Calculated properties

Crystal	System	Theory	Remark	pre-reaction adsorption energy, negative when bound [eV]	Product energy referenced to the separated reactants [eV]
hydrogen-terminated 4H-SiC (0001) with bilayer-height steps	reaction SiHCl(g) + H* → SiH2Cl* (insertion in a surface bond) at a surface C atom at a step's edge, in-plane supercell area 2.62 nm²	r²SCAN+rVV10	not checked against measurements	-0.70	-2.00